Calculated properties

GGA-PBEsol run on InNi2Sn (P4/mmm, tetragonal) finished: formation energy = -0.10 eV atom⁻¹
HSE06 hybrid DFT run on AlAs3In3P (R3m, rhombohedral) finished: formation energy = -0.41 eV atom⁻¹
PBEsol+SOC run on AuCoCu (P3m1, trigonal) finished: magnetization M = 0.56 μ_B/atom
LDA+U run on MoS4Sr (I41/a, tetragonal) finished: conduction-band effective mass = 1.03 mₑ
BLYP run on BeCdSe2 (Pmn21) finished: average volume per atom = 23.9 Å³ per atom
SCAN+rVV10 run on O5Ta2 (Pmmn, orthorhombic), uniaxial [001] strain of +2%, laterally clamped finished: calculated energy gap = 2.99 eV; vs measured: unstrained O5Ta2 (orthorhombic): band gap = 4.1 eV
r2SCAN meta-GGA run on MoRh6Ga (P4/mmm) finished: electronic DOS in a window of about ±0.2 eV centered on the Fermi energy = 0.602 states/eV per atom
HSE06+D3(BJ) run on FGaSe (C2/m, monoclinic) finished: formation energy = -1.51 eV atom⁻¹
PBEsol+DMFT run on Sc4HfTiIn6 (I4/mmm) finished: largest lasting magnetic moment of any d shell in the paramagnetic regime = 0.495 μ_B, largest equal-time local magnetic moment of any d shell = 1.683 μ_B, effective mass enhancement = 1.081
r2SCAN+D3(BJ) run on O4SnSr2 (Cmce, orthorhombic) finished: average volume per atom = 14.7 Å³ per atom
HSE06 hybrid DFT run on PtRh2YZr2 (I4/mmm, tetragonal) finished: average volume per atom = 19.0 Å³ per atom
r2SCAN meta-GGA run on C2GaNiW4 (P-6m2, hexagonal) finished: formation energy = 0.15 eV atom⁻¹